Computed values

| Formula | Space group | Theory | Remark | Energy relative to the composition-weighted average of ZrTiS4 and ZrTiSe4 in their P2/m forms [meV atom⁻¹] |
|---|---|---|---|---|
| ordered Zr0.5Ti0.5Se1.75S0.25 | Cm, #8 | r2SCAN+D3(BJ) | doubtful: the cell and its end members may not have kept one structure | 2.251 |